DFT results

interstitial H at the coincidence interface of IrAl(110) with O-terminated α-quartz SiO2(0001), one solute atom per 1.27 nm², matched at 10:6 surface cells, rotated by 0°, SiO2 strained by 1.4% and -0.6%
functional: r2SCAN
remark: not checked against measurements; an idealized interface, with no sites tried inside the SiO2; the partner has distorted; the host has moments that may be an artifact
lowest segregation energy relative to an interstitial site in bulk IrAl (negative = favored): -2.73 eV